DFT results

With DFT (LDA), we obtain for the ZrSSe-on-HfSe2 bilayer, with the ZrSSe layer ordered Se-Zr-S upward, going from AbC AbC to AbC BcA stacking by sliding (sites labeled bottom to top, uppercase for anions and lowercase for cations, strained to the same lattice parameter) (remark: not checked against measurements; rough, as the gap is nearly or fully closed) a change in the electrostatic potential step (vacuum above minus below) of 28.3 mV, a switchable 2D polarization (half the magnitude of the change in the vertical dipole per area) of 0.125 pC/m, a sliding barrier (out of AbC AbC stacking) of 50.86 meV per unit cell, a sliding barrier per area (out of AbC AbC stacking) of 4.370 meV/Å², a sliding barrier (out of AbC BcA stacking) of 0.97 meV per unit cell and a peak interlayer shear stress (out of AbC AbC stacking) of 741 MPa. With HSE06-D3(BJ) on r2SCAN+rVV10 geometries, we obtain for a bilayer of boron phosphide on MoSSe (S-Mo-Se from the bottom) sliding from AbA Ba to AbA Cb stacking (sites labeled bottom to top, uppercase for anions and lowercase for cations, strained to the same lattice parameter) (remark: not checked against measurements) a change in the electrostatic potential step (vacuum above minus below) of 96.2 mV and a switchable 2D polarization (half the magnitude of the change in the vertical dipole per area) of 0.426 pC/m. Calculations on a bilayer of α-In2Se3-type Al2Se3 (fourfold side down) sliding from AbBcA BcCaB to AbBcA CaAbC stacking (sites lettered from the bottom, anions in capitals) with DFT (LDA) (remark: not checked against measurements; rough, as the gap is nearly or fully closed) yield a change in the electrostatic potential step (vacuum above minus below) of 8.8 mV, a switchable 2D polarization (half the magnitude of the change in the vertical dipole per area) of 0.039 pC/m and a peak interlayer shear stress (out of AbBcA BcCaB stacking) of 302 MPa. With HSE06-D3(BJ) on r2SCAN+rVV10 geometries, we obtain for a bilayer of GaSe-type Ga2SSe (S-Ga-Ga-Se from the bottom) on H-MoTe2 sliding from AbA BaaB to AbA CbbC stacking (sites labeled bottom to top, uppercase for anions and lowercase for cations, strained to the same lattice parameter) (remark: not checked against measurements) a change in the electrostatic potential step (vacuum above minus below) of 16.1 mV and a switchable 2D polarization (half the magnitude of the change in the vertical dipole per area) of 0.071 pC/m. Calculations on two WSSe layers sliding from AbA BcB to AbA CaC stacking, the top one Se-W-S and the bottom one S-W-Se from below (strain: +4% biaxial, stacking order: bottom → top, anions: uppercase) with HSE06-D3(BJ) on r2SCAN+rVV10 geometries (remark: not checked against measurements) yield a change in the electrostatic potential step (vacuum above minus below) of 92.0 mV and a switchable 2D polarization (half the magnitude of the change in the vertical dipole per area) of 0.407 pC/m. Calculations on an antiparallel bilayer of H-WTe2 on SnS2 sliding from AbC AcA to AbC BaB stacking (sites labeled bottom to top, uppercase for anions and lowercase for cations, strained to the same lattice parameter) with optB86b-vdW (remark: not checked against measurements; rough, as the gap is nearly or fully closed) yield a change in the electrostatic potential step (vacuum above minus below) of 62.1 mV and a switchable 2D polarization (half the magnitude of the change in the vertical dipole per area) of 0.275 pC/m.